Calculated properties

Q: What does r²SCAN give for NaC3O3N3H3Cl (space group P63/mmc)?
A: The occupation n_1s per H atom is 0.5, the occupied H 1s band centre relative to the VBM is -7.41 eV, the occupation n_3p per Cl atom is 5.7 and the occupied Cl 3p band centre relative to the VBM is -0.40 eV.

Q: What does r²SCAN give for K2Mg[B6O7(OH)6]2·4H2O (space group P-1)?
A: The occupation n_2p per O atom is 5.0 and the occupied O 2p band centre relative to the VBM is -3.15 eV.

Q: What does r²SCAN give for La3AgAl3Si2 (space group P-62m)?
A: The occupation n_5d per La atom is 2.3, the centroid of the occupied La 5d PDOS (EF = 0) is -2.33 eV, the occupation n_4f per La atom is 0.2, the centroid of the occupied La 4f PDOS (EF = 0) is -1.70 eV, the occupation n_4d per Ag atom is 9.6 and the centroid of the occupied Ag 4d PDOS (EF = 0) is -5.75 eV.

Q: What does r²SCAN give for Sc6NiCu (space group I4/mmm)?
A: The occupation n_3d per Sc atom is 1.9, the centroid of the occupied Sc 3d PDOS (EF = 0) is -1.25 eV, the occupation n_3d per Ni atom is 8.9, the centroid of the occupied Ni 3d PDOS (EF = 0) is -2.10 eV, the occupation n_3d per Cu atom is 9.7 and the centroid of the occupied Cu 3d PDOS (EF = 0) is -3.54 eV.

Task: estimate the r²SCAN+rVV10 result for C22H14BrN3 (space group Cc).
Answer: occupation n_2p per C atom 2.7, occupied C 2p band centre relative to the VBM -4.97 eV, occupation n_1s per H atom 0.7, occupied H 1s band centre relative to the VBM -5.91 eV, occupation n_2p per N atom 3.7 and occupied N 2p band centre relative to the VBM -4.24 eV

Q: What does r²SCAN give for InAg7F12 (space group R-3)?
A: The occupation n_4d per Ag atom is 9.7, the centroid of the occupied Ag 4d PDOS (EF = 0) is -1.87 eV, the occupation n_5s per In atom is 0.4, the centroid of the occupied In 5s PDOS (EF = 0) is -6.42 eV, the occupation n_5p per In atom is 0.5 and the centroid of the occupied In 5p PDOS (EF = 0) is -4.75 eV.

Task: estimate the r²SCAN result for PtSrAs (space group P-6m2).
Answer: occupation n_5d per Pt atom 9.2, centroid of the occupied Pt 5d PDOS (EF = 0) -3.08 eV, occupation n_4s per As atom 1.7, centroid of the occupied As 4s PDOS (EF = 0) -11.24 eV, occupation n_4p per As atom 4.1 and centroid of the occupied As 4p PDOS (EF = 0) -3.16 eV

Task: estimate the r²SCAN+rVV10 result for Sn2La5NTe (space group P4/mmm).
Answer: occupation n_5p per Te atom 4.5 and centroid of the occupied Te 5p PDOS (EF = 0) -3.69 eV

Q: What does r²SCAN give for Ru3Mo (space group Imm2)?
A: The occupation n_4d per Mo atom is 5.1, the centroid of the occupied Mo 4d PDOS (EF = 0) is -2.96 eV, the occupation n_4d per Ru atom is 7.2 and the centroid of the occupied Ru 4d PDOS (EF = 0) is -3.03 eV.

Q: What does r²SCAN give for Zn6PdRhBa2 (space group Fm-3m)?
A: The occupation n_5p per Ba atom is 6.0, the centroid of the occupied Ba 5p PDOS (EF = 0) is -14.25 eV, the occupation n_4d per Rh atom is 8.9, the centroid of the occupied Rh 4d PDOS (EF = 0) is -2.57 eV, the occupation n_4d per Pd atom is 9.6 and the centroid of the occupied Pd 4d PDOS (EF = 0) is -3.51 eV.

Task: estimate the r²SCAN+rVV10 result for Cs5BrF4 (space group C2/m).
Answer: occupation n_5p per Cs atom 5.9, occupied Cs 5p band centre relative to the VBM -6.32 eV, occupation n_4p per Br atom 5.8, occupied Br 4p band centre relative to the VBM -0.42 eV, occupation n_2p per F atom 5.8 and occupied F 2p band centre relative to the VBM -1.31 eV

Task: estimate the r²SCAN+rVV10 result for C10H8O6Zn (space group C2/c).
Answer: occupation n_3d per Zn atom 9.9, occupied Zn 3d band centre relative to the VBM -4.72 eV, occupation n_1s per H atom 0.6, occupied H 1s band centre relative to the VBM -5.41 eV, occupation n_2p per C atom 2.5 and occupied C 2p band centre relative to the VBM -5.40 eV